Calculated properties

Within r2SCAN, the recoil ejection of Si from the surface of Si(111):H (1 H on each outermost Si) (kick along the outward normal to the Si atom, which has 4 Si-Si bonds to the surface and lies 2.26 Å below the highest atom, 1.15 nm² cell at 0 K) (remark: on a coarse k-mesh that may miss the band edges) is found to have a calculated band gap of the slab (before the kick) of 1.46 eV.